Formula, Symmetry, System, Theory, Result
AgZn2MnS4 (silver zinc manganese sulfide), No. 121, -, DFT (LDA), density of states N(E) averaged over approximately EF ± 0.4 eV 0.284 states/eV per atom; spin polarization P close to the Fermi level 98.36 %; largest atomic spin magnetic moment 3.598 μ_B
Sc4AlN3 (scandium aluminum nitride), No. 194, "silicon dopant on an aluminum site, Si doping level: 25%", DFT-r2SCAN, density of states N(E) averaged over approximately EF ± 0.4 eV 0.217 states/eV per atom